Computed values

We ran PBEsol on HfZrPd intermetallic in No. 129 and found that its energy of formation is -0.5 eV per atom.
When the ordered Mg0.5Zn0.5O(103) surface in No. 122 is calculated with r2SCAN, the surface energy is 1.6 J/m².
We ran r2SCAN+rVV10 on a neutral Br vacancy (VBr) in Ca2LaAgAsBr5 in No. 164 and found that its change of the net moment by a vacancy is 1 μB.
When Hf4SbN4Te in No. 164 is calculated with r2SCAN, the shear modulus is 67 GPa and the Young's modulus is 174 GPa.
When a (010)-oriented surface of N3SO2F (sulfuryl azide fluoride) in No. 9 is calculated with r2SCAN+rVV10, the surface energy is 0.1 J/m².
We ran r2SCAN on Ni3In2Sb (nickel indium antimonide) in No. 164 and found that its energy of formation is -0.2 eV per atom.
We ran r2SCAN on Sr3RuO6 (strontium ruthenium oxide) in No. 14 (remark: the magnetic order is undecided) and found that its net moment is 0.2 μB per atom.
We ran r2SCAN on Cu3Se8 (copper selenide) in No. 148 and found that its net moment is 0.0 μB per atom.